Calculated properties

optB88-vdW//rev-vdW-DF2 run on the reaction SiH2Cl2* → SiHCl2* + H* on Si-terminated C54-TiSi2(111) precovered with 1.7 C6H6 per nm², 1.82 nm² cell (remark: not checked against measurements; it may split as it lands) finished: reaction energy (each species adsorbed separately) = -0.55 eV